Formula & Symmetry & Method & Remark & CBM effective mass [m₀] \\
\hline
Gd3CsNa2S6 & C2/m & r²SCAN & doubtful & 0.56 \\
MgCdO2 & I-42d & GGA-PBEsol & - & 0.23 \\
K3Mg2BiO6 & C2/m & r²SCAN & - & 0.53 \\
BaSrCa2O8 & C2/m & MS1 & doubtful & 0.75 \\
In5P4As & I-4m2 & r²SCAN & - & 0.06 \\
MgSiPSb & Cc & r²SCAN & - & 0.34 \\
Be2Ge2P3Sb & C2 & r²SCAN & - & 0.34 \\
AsSb3STe5 & R3m & r2SCAN+rVV10 & - & 0.13 \\
K6PbGeSe6 & Cm & WC & - & 0.45 \\
NaAg3HfS4 & P-43m & optB88-vdW & - & 0.31 \\
MgSiO3 & Ibam & r²SCAN & - & 0.50 \\
ZrPb2S5Se & P3m1 & r2SCAN+D3(BJ) & doubtful: the gap is so narrow that the bands may be inverted & 0.49 \\
Pb3ZnSTe3 & R3m & HSE & - & 0.19 \\
LaCu2InO4 & P-3m1 & r2SCAN+rVV10 & - & 0.48 \\
InGaY2N4 & R3m & r2SCAN+rVV10+SOC & - & 0.16 \\
strontium zinc oxide & P3_121 & GGA-PBEsol & - & 0.36 \\